Calculated properties

a regular Ga-O bond near the interface of amorphous Al2O3 on β-Ga2O3(-201) (1.8 Å into the β-Ga2O3 from interface 1, total charge 0, reaction: Ga-O + H2 → Ga-H + H-O) was studied in HSE (remark: one path at one site in one model; the reactants have a lower arrangement; not checked against measurements), where its forward activation energy equals 1.15 eV.
Within GGA-PBEsol, antipolar orthorhombic (Pbca) ZrO<sub>2</sub> with Sn on 3.12% of cation sites and uncompensated O vacancies on 1.56% of O sites (relaxed lattice parameters and positions (zero stress), one Zr<sub>31</sub>SnO<sub>63</sub> SQS, no configurational averaging) (remark: not checked against measurements) is found to have a pseudocubic lattice parameter, shortest axis of 5.013 Å, a length of the middle pseudocubic axis of 5.085 Å and a maximum pseudocubic lattice parameter of 5.256 Å.
Within GGA-PBEsol, pseudomorphic Zr on clean ZrN(100) (remark: the same calculation in r2SCAN+rVV10 missed its lab check on wetting) is found to have a formation energy per atom of monolayer 1 relative to the unstrained bulk metal (negative = wetting) of 0.01 eV, an energy per atom to add ML 2, referenced to strain-free bulk metal of -0.03 eV, an energy per atom to add ML 3, referenced to strain-free bulk metal of 0.00 eV, a change in surface free energy from the first ML at 0 K, with the metal chemical potential set to the bulk metal of 0.02 J/m2 and an E<sub>b</sub>(1 ML) = (E<sub>slab</sub> + N E<sub>atom</sub> − E<sub>ML</sub>/slab)/N of 6.78 eV.
N on O's site next to Si on Zr's site in monoclinic ZrO2 in P21/c (charge +3, at a 3-fold site of O, C1 symmetry, local vibrational mode: the only one) was studied in r²SCAN, where its mode kinetic energy fraction on the defect N equals 0.58, its fractional contribution to the kinetic energy of the mode from one oxygen atom located 1.41 Å from the defect nitrogen equals 0.26, its fractional contribution to the kinetic energy of the mode from one oxygen atom located 1.45 Å from the defect nitrogen equals 0.11 and its mode kinetic energy fraction on the defect Si equals 0.03.
Within DD-r2SCAN, the complex formed by a boron dopant on a silicon site and a hydrogen interstitial defect in alpha-quartz silicon dioxide in No. 154 (net magnetization 1 μB (q = +1), 0 μB (q = 0)) (remark: one vibration describes it poorly; the carrier changes its orbital on the way; from an extrapolated curve; such barriers missed their lab check, and real ones can be far lower) is found to have a classical hole capture barrier at charge 0 from the configuration coordinate diagram of 0.00 eV.
Within GGA-PBEsol, Cl at the Cu site of the metastable Σ5 (310)[001] symmetric tilt boundary in θ-phase CuAl<sub>2</sub> (area per solute atom of 0.91 nm²) (remark: not checked against measurements; a lower structure may exist) is found to have a Δ(2γ_int) per solute atom in the Rice-Wang model, solute at its most stable site on either fracture surface (negative = embrittling) of -2.09 eV.
Within ωB97X-D3(BJ), the transition state of the gas-phase abstraction Pt(CH3)3Cp + H → Pt(CH2)(CH3)2Cp + H2 (via the spin-doublet route) is found to have a bond-breaking C···H distance of 1.36 Å, a Mayer bond index of the breaking C···H bond of 0.48, a forming H-H bond distance of 0.95 Å and a Mayer bond index of the incipient H–H bond of 0.47.
the elementary step CNC(CH₂)NC* → CH₂CNC* + CN* on Ru(0001) in the presence of 3.9 preadsorbed CN per nm² (simulation cell of 1.02 nm² in the surface plane) was studied in harmonic transition-state theory on rev-vdW-DF2 (remark: this method missed its lab check on clean surfaces' barriers; the layer rearranges into a higher form than its reference, and a lower one may exist), where its log10(k<sub>1</sub>/s⁻¹), forward step, T = 200 °C equals 2.2, its log10(k<sub>1</sub>/s⁻¹), forward step, T = 300 °C equals 4.3, its log10(k<sub>1</sub>/s⁻¹), forward step, T = 400 °C equals 5.7 and its log₁₀(k_−1/s⁻¹), reverse step, per site with θ = 1 for each reacting adsorbate, T = 300 °C equals 8.0.
Within HSE06 (partly with r2SCAN force constants) + T-matrix and Boltzmann transport, Zr on Si's site in beta-Si3N4 in P63/m (neutral, 1e20 defects/cm³) (remark: the same calculation in r2SCAN missed its lab check; this method makes the pure crystal's conductivity far too high) is found to have an average defect scattering rate of 2 THz phonons from the force-constant difference alone of 1.4 ns⁻¹, an average defect scattering rate of 3 THz phonons from the force-constant difference alone of 18 ns⁻¹, an average defect scattering rate of 4 THz phonons from the force-constant difference alone of 38 ns⁻¹, an average defect scattering rate of 6 THz phonons from the force-constant difference alone of 180 ns⁻¹, an average defect scattering rate of 8 THz phonons from the force-constant difference alone of 150 ns⁻¹ and an average defect scattering rate of 12 THz phonons from the force-constant difference alone of 100 ns⁻¹.
Within ωB97M-V/SMD//B3LYP-D4, the intermediate in the aqueous oxidation of the Si-Ge bond of SiH(GeH3)(OH)-GeH3 (a cluster model of SiGe) by HO2⁻ (3 further explicit waters, etchant at 1 mol/L, multistep oxidation; at this point: adduct) is found to have a Wiberg index of the scissile Si–Ge bond to the leaving group of 0.69, an IAO partial charge of the central Si of 1.00 e and an IAO charge on the leaving Ge of -0.02 e.
the bond-breaking step MoO<sub>2</sub>Cl<sub>2</sub>* → MoO<sub>2</sub>Cl* + chlorine adatom on molybdenum (110) with a preadsorbed CH<sub>3</sub> density of 3.6 nm⁻² (supercell area of 1.12 nm²) was studied in harmonic transition-state theory on r2SCAN+rVV10//rev-vdW-DF2 (remark: the same calculation in rev-vdW-DF2 missed its lab check on clean surfaces' barriers; may be too fast, as any rise to the separated fragments isn't counted), where its log10(k<sub>1</sub>/s⁻¹), forward step, T = 200 °C equals 9.4, its log10(k<sub>1</sub>/s⁻¹), forward step, T = 300 °C equals 9.9, its log10(k<sub>1</sub>/s⁻¹), forward step, T = 400 °C equals 10.3 and its log10 γ (reaction probability per gas-phase collision with the surface, no blocking by the layer, 300 °C) equals 0.0.
Within LAK + Landauer transport, C-decorated asymmetric Σ75 (3 -4 0)/(2 -11 10) GB (52.2°) in fcc Cu (lowest-energy configuration from the search, coverage 8.34 nm⁻²) (remark: the same calculation in r2SCAN missed its lab check on pure metals' clean boundaries; the solute changed the boundary's structure; a lower structure may exist) is found to have a solute-induced increase in specific grain boundary resistance of 0.393 fΩ m², a RA of 0.595 fΩ m², a ⟨R⟩, average electron reflection probability of 40.9 % and a ballistic Landauer conductance per unit area of 0.6887 ×10¹⁵ S/m².
Within optB88-vdW//r2SCAN+rVV10, the reaction BCl3 → BCl2* + Cl* on amorphous HfO2 with 6.7 OH per nm² (1.19 nm² cell) (remark: r2SCAN+rVV10 missed its lab check on barriers; includes a surface proton's move; one patch of a glass that a learned potential made; other bonds change too) is found to have an activation energy from the adsorbed state of 0.11 eV.
Within GGA-PBEsol, gallia in No. 12 (monoclinic β-Ga₂O₃ type, a > c > b, β = 104°, under uniaxial compressive stress along [010]) is found to have a true compressive stress at 0.8% compression of 2.13 GPa, a true compressive stress at 2% compression of 5.53 GPa, a true compressive stress at 4% compression of 11.7 GPa, a true compressive stress at 6% compression of 18.5 GPa, a true compressive stress at 8% compression of 26.1 GPa and a true compressive stress at 10% compression of 34.4 GPa.
Within PBEsol + Landauer transport, the hcp Ru(0001) / L10 TiAl(101) junction (bottom → top, 4:2 surface cells, ε<sub>max</sub> = 2.7%, close-packed rows ∥) (remark: the same calculation in r2SCAN missed its lab check on sharp joins of pure metals; an idealized interface; its magnetic state is unsure) is found to have a RA of 1.01 fΩ m², an average probability that an electron coming from the lower Ru is reflected of 67.9 %, a mean interface reflection probability for electrons from the upper TiAl of 39.4 % and a ballistic Landauer conductance per unit area of 0.5329 ×10¹⁵ S/m².
Within rev-vdW-DF2//r2SCAN+rVV10, the reaction Ca(acac)* + F* → Ca vacancy + CaF(acac)(g) at a top Ca atom (originally bonded to 7 F) on (111)-oriented CaF<sub>2</sub> surface (1.52 nm² supercell) (remark: not checked against measurements) is found to have an energy cost of releasing the etch product from the surface into the gas phase of 4.84 eV.
Within r²SCAN, an O atom (bonded to 2 In and 2 Ga; 2.41 Å from the defect) at interstitial H (charge -1; as a hydroxyl; nearest metals Zn at 2.3 Å, Ga at 2.3 Å, In at 2.6 Å, Ga at 2.7 Å and Ga at 3.2 Å) in amorphous-phase InGaZnO<sub>4</sub> (remark: such values missed their lab check; a learned potential made the glass; it may ionize in a larger cell; metals trap two of the electrons, and in HSE06 such forms are almost never as stable as charge +1; includes a lasting rearrangement of the glass) is found to have a NQCC C_Q for ¹⁷O of -2.62 MHz and a quadrupolar asymmetry parameter η<sub>Q</sub> of 0.67.
an N vacancy in a stack of monoclinic HfO2(001) between TaN(001) electrodes (in the electrode's outer plane at interface 1, at a site bonded to 5 Ta, 7.5×10¹³ per cm²) was studied in HSE (remark: one site in one model; not checked against measurements), where its E^f at E<sub>F</sub> of the metal electrode, vs. N<sub>2</sub> molecules equals 2.60 eV.
Within PBE0-D3(BJ)/SMD//B3LYP-D4, the aqueous cleavage of the Sn-O bond of Sn(OH)3-OSn(OH)3 (a cluster model of SnO2) by F⁻ (3 further explicit waters, etchant at 1 mol/L, a path on which the metal first binds the new group) (remark: this method missed its lab check; the change with temperature is unreliable; another path, with a much lower barrier, may be taken instead; the metal has fewer neighbors than in many solids, so may react far more easily than its film; the metal may hold too few waters; ωB97M-V's barriers on metals are below measured ones; forms with a further bridge, which can be much lower, were left out) is found to have a log₁₀(k<sub>TST</sub>/s⁻¹) per bond (80 °C, [etchant] = 1 M) of 7.6.
Within transition-state theory on rev-vdW-DF2//r2SCAN+rVV10 (no better than guessing on published processes), the initial uptake of Mo(CO)6 after the inhibitor benzenethiol (100 Pa; a full layer wherever it stays) on bare Mo(110) versus amorphous Si3N4 with 4.3 NH2 and 4.3 NH per nm² (precursor at 10 Pa) (remark: this method missed its lab check on sticking probabilities; first steps on ideal surfaces, not a film's selectivity; one patch of a glass that a learned potential made; the slab has a lower form; this approach missed its lab check on selectivity; uptake on Mo(110) may be too high) is found to have a log10 of the ratio of the uptake rate on Mo(110) to that on Si<sub>3</sub>N<sub>4</sub> at 150 °C of 4.1, a log10 of the ratio of the uptake rate on Mo(110) to that on Si<sub>3</sub>N<sub>4</sub> at 250 °C of 2.7 and a log10 of the ratio of the uptake rate on Mo(110) to that on Si<sub>3</sub>N<sub>4</sub> at 350 °C of 1.7.
Within r2SCAN+rVV10, the reaction O-H* + HfCl4 → O-HfCl3* + HCl at a full inhibitor layer of butanethiol (bound by BuSH + OH* → C4H9S* + H2O; 3.1 per nm²) on OH-terminated amorphous Ta<sub>2</sub>O<sub>5</sub> (4.7 OH nm⁻²) (surface cell area 1.27 nm²) (remark: an unconfirmed saddle; one patch of a glass that a learned potential made; the slab has a lower form) is found to have a reacting H-Cl distance at the transition state of 1.40 Å, a reacting Hf-O distance at the transition state of 2.09 Å, a reacting O-H distance at the transition state of 1.46 Å and a reacting Hf-Cl distance at the transition state of 2.77 Å.
wurtzite-structure GaN with 50% of its cation sites occupied by Gd (zero stress, one Ga<sub>24</sub>Gd<sub>24</sub>N<sub>48</sub> SQS supercell, best unconstrained minimum-energy path found for switching 48 f.u.) was studied in r²SCAN (remark: not checked against measurements), where its polarization reversal barrier equals 40.3 meV per formula unit.
An O atom (bonded to 3 In; 3.23 Å from the defect) at an O vacancy (charge 0; the missing O was bonded to 4 In; nearest metals In at 1.6 Å, In at 1.8 Å, In at 2.4 Å, In at 2.5 Å and In at 3.7 Å) in amorphous-phase In<sub>2</sub>O<sub>3</sub> was studied in LAK on r2SCAN geometries (remark: such values missed their lab check; a learned potential made the glass), where its NQCC C_Q for ¹⁷O equals 4.98 MHz.
A (10-12)-oriented surface of niobium disilicide in No. 181 (outer planes as cut: NbSi/Si/Si/Si at depths of 0.0/0.4/0.8/0.9 Å) was studied in RPBE//rev-vdW-DF2 (remark: not checked against measurements; the surface reconstructs far from this termination), where its γ<sub>surf</sub> (at mid-range chemical potentials) equals 2.1 J/m2.
gaseous InMe2(OSiMe3) (name: dimethyl(trimethylsiloxo)indium) was studied in binary-encounter-Bethe (BEB) theory on Hartree-Fock orbitals with an ωB97M-V threshold (remark: not checked against measurements), where its total EI cross section (70 eV) equals 22.9 Å², its total EI cross section (100 eV) equals 22.5 Å², its total EI cross section (200 eV) equals 18.0 Å², its total EI cross section (500 eV) equals 10.7 Å² and its total EI cross section (1000 eV) equals 6.55 Å².
the gas-phase ion-pair formation e⁻ + AsH2Et → AsH2⁻ + C2H5⁺ + e⁻ was studied in PBE0-D3(BJ)//ωB97X-D3(BJ) (remark: not checked against measurements), where its thermochemical onset at 0 K equals 9.50 eV.
Within PBEsol (partly with r2SCAN force constants) + T-matrix and Boltzmann transport, a lithium dopant on a silicon site in 3C-carborundum in No. 216 (neutral defect with 3 unpaired electrons) (remark: the same calculation in r2SCAN missed its lab check; leaves out scattering by the defect's spin or reorientation; may not be converged in the phonon mesh; the change in the bonds probably reaches beyond the atoms calculated; rough, as it's largely extrapolated to long waves; from a small supercell, whose images affect the defect strongly) is found to have a lattice thermal conductivity (LTC) with 1 × 10^21 defects/cm^3 at T = 300 K of 80.7 W m-1 K-1.
Within optB88-vdW//r2SCAN+rVV10, MoO2Cl2 adsorbed on a full inhibitor layer of hexafluoroacetylacetone (enol) (bound by Hhfac → C5HO2F6* + ½ H2; 2.8 per nm²) on clean (100)-oriented TiN surface (surface cell area 1.78 nm²) (remark: not checked against measurements; its electronic state is in doubt) is found to have an E<sub>ads</sub> of the molecule (negative = bound) of -0.45 eV.
Within transition-state theory on r2SCAN+rVV10, the reaction HfCp(NMe2)3 → C11H22HfN3* + H* (by C-H scission; HfCp(NMe2)3 = (cyclopentadienyl)tris(dimethylamido)hafnium) at a full inhibitor layer of pyrrole (bound by pyrrole → C4H4N* + ½ H2; 4.7 per nm²) on bare (110) face of tungsten (at a gas pressure of 10 Pa, in a 1.48 nm² simulation cell) (remark: not checked against measurements; with estimated vibrations) is found to have a log10 of the attempt frequency for reaction from the adsorbed state in s⁻¹ at 250 °C of 8.2 and a common logarithm of the forward reaction rate coefficient (per second, from the adsorbed state) at 250 °C of -8.6.
Within PBE0-D3(BJ)//ωB97X-D3(BJ), the gas-phase dissociative electron attachment e⁻ + AlH2I → AlHI + H⁻ (remark: not checked against measurements) is found to have a thermochemical onset at 0 K of 2.69 eV.
the surface reaction (CH<sub>3</sub>)<sub>3</sub>CNH<sub>2</sub>_ads → CH<sub>3</sub>C(CH<sub>2</sub>)(CH<sub>3</sub>)NH<sub>2</sub>_ads + H_ads on single-crystal Rh(111) was studied in rev-vdW-DF2 (remark: not checked against measurements), where its Δ<sub>r</sub>E for separately adsorbed species equals -0.02 eV.
Within ωB97X-D3(BJ), gaseous FeO⁺ (sextet, cation of: iron monoxide) is found to have a Hirshfeld atomic charge of Fe of 1.14 e, a Hirshfeld atomic charge of O of -0.14 e, a Hirshfeld spin population ρ<sub>spin</sub>(Fe) of 3.90 and a Hirshfeld spin population ρ<sub>spin</sub>(O) of 1.10.